Si(111) with one Cl on each top Si atom, etch step (*Si)2SiCl2 + F2(g) → (*Si)SiCl2F + *SiF (F2 breaking the Si-Si back bond; once the site has reacted with 1 Cl2), cell area 1.15 nm²; transition-state theory on rev-vdW-DF2//r2SCAN+rVV10 (remark: r2SCAN+rVV10 missed its lab check on barriers; a lower path may exist; a structure isn't fully relaxed; an adsorbed atom starts beneath the surface; includes the strain of a crowded layer); log10 of the rate of crossing the barrier in s⁻¹ (from the gas at 1 Torr, per free site, 25 °C): -1.8; log10 of the rate of crossing the barrier in s⁻¹ (from the gas at 1 Torr, per free site, 250 °C): 0.5; log10 of the rate of crossing the barrier in s⁻¹ (from the gas at 1 Torr, per free site, 600 °C): 1.9; log10 of the rate constant of crossing the barrier in s⁻¹ (from the adsorbed state, 25 °C): 5.7
gas-phase ion-pair formation e⁻ + MgH(NHMe) → Mg(NHMe)⁺ + H⁻ + e⁻; PBE0-D3(BJ)//ωB97X-D3(BJ) (remark: not checked against measurements); thermochemical threshold energy at 0 K: 9.32 eV
hexagonal La2O3 (P-3m1), interstitial H, charge 0, spin 1/2, about D3d symmetry, nucleus: H with 6 O at 2.47 Å and 6 La at 2.74 to 2.75 Å, part of the defect and with the most spin; PBEsol on HSE06 geometries (remark: this charge is never the stable one); isotropic ¹H hyperfine coupling a: 931 MHz; axial ¹H hyperfine coupling b (A∥ = a + 2b): 2.00 MHz; net spin on the atom (in its Voronoi cell): 0.547 electrons
amorphous In-Zn oxide (In:Zn = 1:5), O atom (bonded to 1 In and 3 Zn at 1.99 to 2.12 Å), defect-free, quenched sample 1; LAK on r2SCAN geometries (remark: such values missed their lab check; a learned potential made the glass); quadrupole coupling C_Q of ¹⁷O: -3.49 MHz
amorphous SiO2 with 4.1 OH per nm², MoO2Cl2 adsorbed on a full inhibitor layer of hexamethyldisilazane (bound by SiMe3(NHSiMe3) + H* → SiC3H9* + SiC3H11N; 2.8 per nm²), less one molecule per cell,, 1.45 nm² cell; ωB97M-V//r2SCAN+rVV10 (remark: not checked against measurements; one patch of a glass that a learned potential made; the slab has a lower form); molecular adsorption energy (negative if bound): -0.55 eV
Si2N2O on Si(001), N atom (bonded to 3 Si at 1.72 to 1.77 Å; 3.2 Å into the amorphous Si2N2O from the interface) in a stack; r2SCAN ΔSCF on HSE06 geometries (remark: atoms' shifts narrowly missed their lab check; one small model of the interface); core-level N 1s binding-energy shift (relative to the mean line inside the amorphous Si2N2O): -0.03 eV
the gas-phase dissociation HfCl3(Me-amd)⁺ → HfCl2(Me-amd)⁺ + Cl, Me-amd: N,N'-dimethylacetamidinato; ωB97M-V//ωB97X-D3(BJ) (remark: not checked against measurements); dissociation energy at 0 K: 2.36 eV
clean (0001) surface of ruthenium, reaction Ru(tmm)(CO)3 → C7H5O3Ru* + H* (by C-H scission; Ru(tmm)(CO)3 = tricarbonyl(trimethylenemethane)ruthenium) at a full inhibitor layer of thiophene (bound by thiophene → C4H4S*; 2.5 per nm²), less one molecule per cell,, 1.57 nm² supercell, gas pressure 10 Pa; transition-state theory on optB88-vdW//r2SCAN+rVV10 (remark: not checked against measurements; from a constrained structure, not a true saddle; the rate leaves out the wait in a deeper state, so may be far too fast; the top may be a constrained point on the way into the layer; with estimated vibrations); log10 of the net rate per site in s⁻¹, ignoring competing reactions (150 °C): 3.3; log10 of the net rate per site in s⁻¹, ignoring competing reactions (250 °C): 2.6; log10 of the net rate per site in s⁻¹, ignoring competing reactions (350 °C): 2.0
beta-Si3N4 (P63/m, No. 176), Ge at the N position, charge 0, spin 1/2, on the N site with 3 Si at a mean 1.73 Å, about C3h symmetry, nucleus: Ge with 3 Si at 2.14 Å, part of the defect and with the most spin; HSE06 (remark: this charge is never the stable one); quadrupole coupling eQVzz/h of ⁷³Ge: -109 MHz; field-gradient asymmetry η: 0.00; net spin on the atom (in its Voronoi cell): 0.539 electrons; net s spin on the atom (in its PAW sphere): 0.014 electrons; net p spin on the atom (in its PAW sphere): 0.332 electrons; net d spin on the atom (in its PAW sphere): -0.004 electrons
c-BAs, Zr at the B position, off-centre Zr configuration, q = +1, n_def = 1 × 10^20 cm^-3, phonon–electron scattering omitted; r2SCAN + T-matrix and Boltzmann transport (remark: this method missed its lab check on dopants that give free carriers); lattice thermal conductivity at 300 K (with only the defect's mass change): 180 W/(m K); lattice thermal conductivity at 300 K (with only the defect's force-constant change): 113 W/(m K)
SiClI2(ads) → SiI2(ads) + Cl(ads) on Si-terminated PtSi(011) (axes b < a < c); rev-vdW-DF2 (remark: an earlier saddle may be higher; further bonds break past the saddle); Cl-Si distance in the transition state (breaking bond): 2.84 Å; magnitude of the transition state's imaginary frequency (rigid slab): 85 cm-1; net Bader charge on the adsorbate in the transition state: -0.69 e; zero-point correction to the forward barrier: -0.01 eV
Si2H6 on F-precovered Ir(111) (7.8 F/nm²), A = 1.03 nm²; rev-vdW-DF2 (remark: an adsorbed state may be short-lived; only a state on top of the layer, and a chemisorbed one may have been missed; it may split as it lands); net Bader charge on the adsorbate: 0.21 e; work function change on adsorption: -0.58 eV; highest harmonic wavenumber of the adsorbate: 2190 cm-1
antipolar o-ZrO2 (Pbca) containing 12.5 cation% Ge in successively filled adjacent cation layers perpendicular to [010] of the polar phase, no applied stress or strain, modeled with a Zr28Ge4O64 cell; HSE06 on r2SCAN+rVV10 geometries (remark: not checked against measurements; the monoclinic phase is strongly distorted); energy relative to the monoclinic phase: 113.4 meV per formula unit
bare AlN(10-10), reaction Ga(C2H5)3(g) → Ga(C2H5)2* + C2H5* (dissociative adsorption; Ga(C2H5)2 goes to the N atom and C2H5 to the Al atom) at two bonded surface atoms (bare Al and bare N), surface supercell of 1.23 nm²; r2SCAN+rVV10; length of the new Ga-N bond in the product: 1.91 Å; length of the new C-Al bond in the product: 2.02 Å
an isolated pair of neutral Br and Ir atoms, lowest electronic state found; scalar-relativistic r2SCAN; highest occupied orbital energy (0.8 Å apart): -5.87 eV; highest occupied orbital energy (0.9 Å apart): -5.77 eV; highest occupied orbital energy (1 Å apart): -4.96 eV; highest occupied orbital energy (1.1 Å apart): -5.46 eV; highest occupied orbital energy (1.2 Å apart): -5.26 eV; highest occupied orbital energy (1.3 Å apart): -5.17 eV
dissociation of cyclic CH(SiI2)CHCHCHCH* into (Cp)* + SiI2* on Co/Si-terminated CoSi(100); harmonic transition-state theory on r2SCAN+rVV10//rev-vdW-DF2 (remark: the same calculation in rev-vdW-DF2 missed its lab check on barriers; the barrier may be far too high, as the path may not begin at the reactant's lowest pose; the slab's lower magnetic state isn't used); log10 of the backward rate constant in s⁻¹ (300 °C, per site at unit coverages): 3.0
the gas-phase dissociation nHexNH2 → CH3CH2CH2CH2CH2CH2 + NH2, parent molecule: hexylamine; ωB97M-V//ωB97X-D3(BJ) (remark: not checked against measurements); bond dissociation energy at 0 K: 3.63 eV
a-Al2O3 slab with 7.2 surface OH per nm², reaction C3H7Cl2OSi* + H* → C3H8Cl2OSi at a full inhibitor layer of trichloro(propyl)silane (bound by Si(nPr)Cl3 + H* → SiC3H7Cl2* + HCl; 2.7 per nm²), supercell area of 1.11 nm²; r2SCAN+rVV10 (remark: this method missed its lab check on layers' densities and losses; one patch of a glass that a learned potential made; the slab has a lower form); activation barrier: 0.75 eV; reaction energy (to the adsorbed products): 0.74 eV; reaction energy (to the separated products): 1.77 eV; desorption energy of the gaseous product: 1.03 eV
amorphous Al2SiO5, one N2 molecule, at one cell's lowest site, centred 2.49 Å from the nearest atom of the undisturbed glass, closest contact N to O 2.60 Å, at rest; r2SCAN+rVV10 (remark: a learned potential made the glass; bonds of the glass change; counted from a lower form of the glass); harmonic wavenumber of the guest with the glass held still (highest mode): 2460 cm-1; harmonic wavenumber of the guest with the glass held still (2nd highest mode): 300 cm-1; harmonic wavenumber of the guest with the glass held still (3rd highest mode): 240 cm-1; harmonic wavenumber of the guest with the glass held still (4th highest mode): 200 cm-1; harmonic wavenumber of the guest with the glass held still (5th highest mode): 160 cm-1; harmonic wavenumber of the guest with the glass held still (6th highest mode): 110 cm-1
ZB Al0.83Sc0.17N containing 12.5% lanthanum (cation basis), stress-free, Al34Sc8La6N48 SQS supercell, one configuration; r2SCAN+rVV10 (remark: not checked against measurements); energy relative to the wurtzite phase: 70.3 meV per formula unit
gaseous GeCl3(OiPr), name: trichloro(isopropoxy)germane; binary-encounter-Bethe (BEB) theory on Hartree-Fock orbitals with an ωB97M-V threshold (remark: not checked against measurements); peak total electron-impact ionization cross section: 20.2 Å²; electron energy at the peak of the ionization cross section: 76 eV
thermal ALD cycle TaBr5 → purge → Al(C2H5)3 → purge for Al3Ta on the Al-terminated (110) surface of Al3Ta, doses: 10 Pa for 2 s then 100 Pa for 10 s, with 5 s purges; a mean-field microkinetic model on optB88-vdW//rev-vdW-DF2 (worse than guessing on published processes) (remark: this model missed its lab check; saturation is unsure, as dense layers rebuild the surface; no growth of Al3Ta, with solid TaC favoured; that may be false, as this functional puts deposition too far uphill); net Al growth per cycle (100 °C): 0.00 atoms/nm²; net Ta growth per cycle (100 °C): 0.10 atoms/nm²
the gas-phase reaction P(OMe)3 + H2O → P(OH)(OMe)2 + MeOH; PBE0-D3(BJ); magnitude of the transition state's imaginary frequency: 246 cm-1; O-H distance in the transition state (breaking bond): 1.512 Å; P-O distance in the transition state (breaking bond): 2.075 Å; O-H distance in the transition state (forming bond): 1.016 Å; P-O distance in the transition state (forming bond): 1.989 Å
CH2C(CH2)OH_ads on nickel (111); rev-vdW-DF2; net Bader charge on the adsorbate: -0.35 e; work function change on adsorption (one adsorbate per 0.85 nm²): -0.79 eV; highest harmonic wavenumber of the adsorbate: 3538 cm-1
AlHF2_ads on rhodium (111); rev-vdW-DF2 (remark: a bond is so stretched that an adsorbate may be little more than its pieces); zero-point energy change on adsorption: 0.01 eV; net Bader charge on the adsorbate: 0.42 e; work function change on adsorption (one adsorbate per 1.01 nm²): 0.67 eV; highest harmonic wavenumber of the adsorbate: 1851 cm-1
gas-phase dissociation MoCl(OEt)⁻ → Mo(OEt)⁻ + Cl; ωB97M-V//ωB97X-D3(BJ) (remark: not checked against measurements); dissociation energy at 0 K: 5.02 eV
O3 on the 2×1 reconstructed Ge(100) surface terminated by one H per dimer atom, associative (non-dissociative) adsorption at 0.78 nm⁻²; r2SCAN+rVV10 (remark: at best metastable, as a reacted form is lower in r2SCAN+rVV10; a bond of the surface opens); net Bader charge on the adsorbate: -1.32 e; vacuum level shift on adsorption: 0.52 eV
the reaction Co(tmeda)(C2H5)Cl* → Co(tmeda)(C2H4)Cl* + H* on Al/Co-terminated CoAl(110), tmeda: tetramethylethylenediamine; RPBE//rev-vdW-DF2 (remark: the program warned about an electronic state); activation barrier from the adsorbed reactant: 0.40 eV
zirconium-doped R3m InGaZnO4 with a dopant concentration of 3.1×10²¹ cm⁻³ (25% of the zinc sites), Ga/Zn layer-ordered crystal, periodic neutral dopants, pristine r2SCAN cell, no SOC; HSE06 on r2SCAN geometries (remark: not checked against measurements); dopant scattering potential for electrons (rms matrix element times cell volume, between states 1.12 Å⁻¹ apart and 2.69 eV from the band edge): 31 eV Å³
CH3 adsorbed on Mo(110) precovered with 7.1 CH3 per nm², 1.12 nm² cell; r2SCAN+rVV10//rev-vdW-DF2 (remark: the same calculation in rev-vdW-DF2 missed its lab check on clean surfaces); adsorption energy (negative if bound): -1.80 eV; change in adsorption energy from the clean surface (positive if weaker): 0.85 eV
exchange reaction InCl3(g) + Si2H6(g) → InHCl2(g) + SiH3SiH2Cl(g); transition-state theory with Eckart tunneling on ωB97M-V//ωB97X-D3(BJ) (remark: not checked against measurements); log10 of the reaction probability per collision (100 °C, high-pressure limit): -14.2; log10 of the reaction probability per collision (200 °C, high-pressure limit): -12.2; log10 of the reaction probability per collision (300 °C, high-pressure limit): -10.9; log10 of the reaction probability per collision (400 °C, high-pressure limit): -10.0
Al2O3 on In-terminated InP(001), O atom (bonded to 4 Al at 1.77 to 2.28 Å; 4.8 Å into the amorphous Al2O3 from the interface) in a stack; PBEsol ΔSCF on HSE06 geometries (remark: atoms' shifts narrowly missed their lab check; one small model of the interface); core-level O 1s binding-energy shift (relative to the mean line inside the amorphous Al2O3): -0.32 eV; initial-state part of the O 1s shift (relative to the mean line inside the amorphous Al2O3): -0.25 eV; final-state (screening) part of the O 1s shift (relative to the mean line inside the amorphous Al2O3): -0.07 eV